First-principles data

According to r2SCAN + spin-orbit coupling, CsLa2CuSe4 (Cmcm) has a valence spin splitting of 0.00 meV, a valence spin splitting coefficient α of 0.00 eV Å, a conduction spin splitting of 0.00 meV and a conduction spin splitting coefficient α of 0.00 eV Å.

According to r²SCAN, AgSc(SeO4)2 (C2/m) has a hole mass (at 23° from [101]) of 3.7 m_e, a hole mass (along b) of 6.9 m_e and a hole mass (at 14° from [10−1]) of 8.8 m_e.

At the r²SCAN level, the Mn-Ni-Zn compound MnNiZn (Imm2) shows a mean Bader charge (Mn) of 0.55 e, a mean Bader charge (Ni) of -0.49 e and a mean Bader charge (Zn) of -0.06 e.

According to r²SCAN, the Ni-Pt-Cu compound NiPtCu₆ (P4/mmm) (remark: metallic, and in good metals electrons carry most of the heat) has an electronic thermal conductivity by Wiedemann Franz at 300 K of 210 W/(m K), a bulk over shear modulus of 3.21, a longitudinal sound speed of 4.83 km/s, a transverse sound speed of 2.27 km/s, a mean sound speed of 2.55 km/s, a Debye temperature of 333 K and a minimum lattice thermal conductivity of 1.0 W/(m K).

According to r2SCAN+rVV10, the tungsten molybdenum selenide WMo₂Se₆ (P3m1) has an electrons per atom (filled shells, W 5d) of 5.0, a band centre from the valence band top (filled shells, W 5d) of -3.08 eV, an electrons per atom (filled shells, Mo 4d) of 5.2, a band centre from the valence band top (filled shells, Mo 4d) of -2.99 eV, an electrons per atom (filled shells, Se 4p) of 4.2 and a band centre from the valence band top (filled shells, Se 4p) of -3.54 eV.

According to r2SCAN+rVV10, the strontium yttrium telluride Sr₄YTe₅ (I4/m) (remark: metallic, and in good metals electrons carry most of the heat) has a bulk over shear modulus of 1.63, a longitudinal sound speed of 3.85 km/s, a transverse sound speed of 2.24 km/s, a mean sound speed of 2.48 km/s, a Debye temperature of 226 K and a minimum lattice thermal conductivity of 0.43 W/(m K).

According to r²SCAN, KCd(OCN)₃ (Pnma) has a hole mass (along b) of 7.2 m_e.

According to r²SCAN, the yttrium niobium oxide Y₁₁Nb₃O₂₄ (P1) has an elastic constant (C45) of 10.8 GPa, an elastic constant (C46) of 5.5 GPa and an elastic constant (C56) of 5.3 GPa.

According to r2SCAN+rVV10 shifted to the HSE06 gap, Bi₄Te₂O₉Br₂ (P4mm) has an onset of direct absorption at 1 per μm of 3.77 eV, a calculated onset above band gap of 0.75 eV, an onset of direct absorption at 10 per μm of 4.18 eV, a direct absorption at 589 nm of 0.00 per μm and an efficiency of an ideal solar cell 0.5 μm thick by direct absorption of 0.5 %.

At the r²SCAN level, the cobalt aluminum silicide Co₂Al₂Si (P-3m1) shows a reflectance (450 nm) of 31 %, a reflectance (550 nm) of 40 %, a reflectance (633 nm) of 43 % and a reflectance (650 nm) of 44 %.

At the r²SCAN level, the uranium scandium niobium carbide USc₂NbC₄ (P2/m) shows a resistivity times mean free path along worst axis of 24.1 ×10⁻¹⁶ Ω m².

At the r²SCAN level, the chromium ruthenium nitride Cr₂Ru₂N (R-3m) shows a resistivity times mean free path along worst axis of 41.6 ×10⁻¹⁶ Ω m².

At the r2SCAN+rVV10 level, the yttrium indium arsenide Y₂InAs (Cmcm) shows a wavelength (dip in reflectance) of 560 nm and a reflectance (dip in reflectance) of 36 %.

According to r2SCAN+rVV10, NiPS₄ (C2/m) has an elastic constant (C11) of 38.7 GPa, an elastic constant (C12) of 19.3 GPa, an elastic constant (C13) of 40.0 GPa, an elastic constant (C22) of 185 GPa, an elastic constant (C23) of 45.7 GPa and an elastic constant (C33) of 146 GPa.

According to r2SCAN+rVV10, Hg₃AsI₃ (Pm) has an energy of formation of -0.2 eV per atom.

At the r²SCAN level, the lithium rhodium hydride Li₃RhH₆ (Pnma) shows an electron density of states mass of 0.82 m_e, an effective density of conduction states at 300 K of 1.9e+19 per cm³, a distance to the next conduction band of 0.07 eV, a hole mass of 1.1 m_e, a hole density of states mass of 1.9 m_e and an effective density of valence states at 300 K of 6.5e+19 per cm³.